InGaZnO4 in a low-density amorphous state at 5.53 g/cm³, In atom (bonded to 5 O; 2.84 Å from the defect) at an O vacancy holding two H (charge +2; as one H on metal and a hydroxyl; the missing O was bonded to 3 In and 1 Ga; nearest metals Ga at 1.9 Å, In at 2.3 Å, In at 2.4 Å, In at 2.6 Å and In at 3.5 Å) | r2SCAN (remark: not checked against measurements; a learned potential made the glass; includes a lasting rearrangement of the glass; without the cell's charged background, about 0.2 eV higher per unit of positive charge; with the core hole its sign may differ) | initial-state In 1s core-level shift (CLS) from the mean In binding energy in the defect-free film 0.22 eV | In 1s binding energy shift in the initial-state approximation, relative to the same atom without the defect 0.24 eV